Simulation summary

AMSET (r2SCAN's bands fitted to HSE06's, with spin-orbit coupling) gives GaPN2 (Pc) (temperature: 300, bands: hse06, carriers: holes, doping: 19) an AMSET-predicted Seebeck coefficient α at n_h = 10¹⁹ cm⁻³ and T = 300 K of 200 μV/K, a p-type PF_max (AMSET, 300 K) of 6.6 μW/(cm K²) and a peak p-type ZT at 300 K with an assumed lattice thermal conductivity of 0.17.

PBEsol gives AcIF2 (R-3m) a V/N of 23.9 Å³ per atom.

r2SCAN+rVV10 gives LiTaN2 (I4_1/amd) a ρ_calc of 9.00 g/cm^3, an energy relative to competing phases of -90 meV atom⁻¹ and an atomisation energy per atom of 6.21 eV atom⁻¹.

r2SCAN+rVV10 gives Hg2TeO4 (C2/c) a ρ_calc of 9.41 g/cm^3, an atomisation energy per atom of 2.94 eV atom⁻¹ and an electronic DOS g(E_F) of 0.06 per eV per atom.